DFT results

Formula & System & Theory & Remark & Mo-N bond length in the transition state (breaking bond) [Å] & Transition-state imaginary-mode wavenumber with immobile slab atoms, sign dropped [cm^-1] & net Bader charge of the adsorbate at the transition state [e] & Zero-point energy correction to the forward activation energy [eV] \\
\hline
bond scission in Mo(NH)Cl* to give MoCl* and NH* on a β-Mo$_{2}$N(001) slab terminated by Mo and N atoms & - & rev-vdW-DF2 & - & 2.78 & 299 & -0.78 & -0.03 \\
reaction Mo((CH3)3CN)2(N(CH3)2)2* → Mo((CH3)3CN)2(N(CH3)2)* + N(CH3)2* on Mo(110) precovered with 3.4 C2H5 per nm² & 1.75 nm² cell & rev-vdW-DF2 & the barrier may be too high, as the path starts above the reactants' lowest state & 2.25 & 36 & -1.02 & -0.04 \\
reaction Mo(CH3NCH2)* → Mo* + CH3NCH2* on Si-terminated hexagonal MoSi2(10-11) & - & rev-vdW-DF2 & the surface itself rearranges & 3.26 & 60 & -1.01 & 0.01 \\